Simulation summary

| formula | case | method | remark | log10 of the reaction probability per collision from the gas (300 °C, if the layer doesn't block it) |
|---|---|---|---|---|
| the reaction chd* → cyclo[CH2CHCHCHCHCH]* + H* on Ru(0001) precovered with 11.8 F per nm² | 1.02 nm² cell, chd: 1,3-cyclohexadiene | harmonic transition-state theory on optB88-vdW//rev-vdW-DF2 | the same calculation in rev-vdW-DF2 missed its lab check on clean surfaces' barriers; the barrier may be too low, as DFT didn't follow the whole path; any barrier to entering the layer is left out; may be too fast, as any rise to the separated fragments isn't counted | 0.0 |